With HSE, we obtain for IrRh2 in #71 (remark: doubtful: it includes the strain energy of another functional's geometry) a formation energy of 0.0 eV/atom.
With MGGAC, we obtain for Pb7STe6 in #166 a calculated band gap of 1.1 eV.
With M06-2X, we obtain for Cs2Sn2Cl5I in #38 (under biaxial strain of -1% in the (001) plane) a calculated band gap of 4.1 eV.
With PBE0, we obtain for ScZnAlO4 in R3m (-1.2% uniaxial strain along [0001]) a calculated smallest direct gap of 5.856 eV.
Calculations on YScO3 in #194 with BLYP yield a calculated smallest direct gap of 3.179 eV.
With PET-OMAD-S (machine-learned potential), we obtain for SrAgP in #187 an elastic constant C44 of 24.60 GPa, a Poisson's ratio (Hill average) of 0.263, a longitudinal speed of sound in a polycrystal of 4.338 km/s, a transverse speed of sound in a polycrystal of 2.461 km/s and an elastic Debye temperature of 287.4 K.
With vdW-DF-cx, we obtain for YAlO3 in Pmc21 (remark: doubtful: it includes the strain energy of another functional's geometry) a formation energy of -3.6 eV/atom. Experimentally, YAlO3 (perovskite, Pnma) has a formation enthalpy of -1813.4 kJ/mol (298 K).
With r²SCAN, we obtain for Mg2Ge2AsP3 in #5 a formation energy of -0.4 eV/atom.
With PBE0, we obtain for NiPdAg2O4 in #10 (+2% biaxial strain in (001), no Poisson relaxation) a calculated smallest direct gap of 2.744 eV, an energy relative to the unstrained cell of 9.670 meV/atom and a mean in-plane stress, positive in tension of 5.943 GPa.
With r2SCAN-L, we obtain for Al2C in #164 a formation energy of -0.1 eV/atom.
Calculations on Y4ZnGa3 in #123 with GGA-PBEsol yield a formation energy of -0.6 eV/atom.
With r²SCAN, we obtain for CaMg2As2O8 in #147 (remark: doubtful) a hole mass (harmonic mean over directions) of 7.960 m_e.
Calculations on AlB3N4 in P-4m2 with GGA-PBEsol yield a lowest optical phonon at the zone centre (negative if imaginary) of 277.2 cm⁻¹, a mean lattice thermal conductivity at 300 K of 229.8 W/(m K), a lattice thermal conductivity across the c axis at 300 K of 270.0 W/(m K), a lattice thermal conductivity along the c axis at 300 K of 149.5 W/(m K) and a mean lattice thermal conductivity at 300 K with a single isotope of each element of 254.7 W/(m K).
Calculations on In3Sn2 in #164 with PBEsol+D3 (remark: doubtful: it includes the strain energy of another functional's geometry) yield a formation energy of 0.0 eV/atom.
With r2SCAN+SOC, we obtain for Mn3Ir in #223 (remark: not the ground state) a magnetic moment of 3.0 μB/atom.
Calculations on CaPt3Si in #107 with PET-OMat-S (machine-learned potential) (remark: without LO-TO splitting) yield a highest zone-center phonon of 448 cm-1.